{"formula": "O at the (310)[001] Σ5 STGB of bcc W", "case": "interstitially segregated, 1.26 solute atoms per square nanometre", "xc": "PBEsol + Landauer transport", "remark": "the same calculation in r2SCAN missed its lab check on pure metals' clean boundaries; may not be converged", "ΔRA relative to the clean boundary [fΩ m²]": 0.21, "resistance-area product [fΩ m²]": 1.23, "mean probability of electron backscattering at the interface [%]": 54.0, "areal Landauer conductance [×10¹⁵ S/m²]": 0.4377}